Computed values

When Ba substituting for Rb in Rb2VF4 (space group I4/mmm) (1 in 8) is calculated with WC (remark: doubtful), the M_tot per cell is 0.021 Bohr magnetons and the largest local magnetic moment (spin contribution) is 2.545 Bohr magnetons. When a neutral Al-site vacancy (V_Al) (next to 12 Al, 1 Fe and 1 La) in triclinic LaFeAl11 (space group P-1, No. 2) (26-site supercell) is calculated with r2SCAN, the mean outward relaxation of the nearest neighbours around the defect is -0.018 Å and the maximum atomic displacement in the host lattice is 0.203 Å.